formula & space group & case & theory & total (electronic + ionic) dielectric constant \\
\hline
GaB4As3PSb & No. 1 & -2.4% axial strain in the [100] direction & r2SCAN meta-GGA & 10.9 \\